Calculated properties

Y-doped layered hexagonal GaN (16.7% of cation sites, layers held flat) (epitaxially strained to the (0001) plane of the wurtzite phase at 0% biaxial strain, single Ga40Y8N48 SQS) was studied in LDA (remark: not checked against measurements), where its energy relative to the wurtzite film equals 442.2 meV per formula unit.

Within r²SCAN+rVV10, layered hexagonal (held flat) GaN with B on 8.33% of the cation sites (clamped to the wurtzite phase's (0001) plane at -1% biaxial strain, one quasi-random Ga44B4N48 cell) (remark: not checked against measurements) is found to have an energy relative to the wurtzite film of 521.9 meV per formula unit.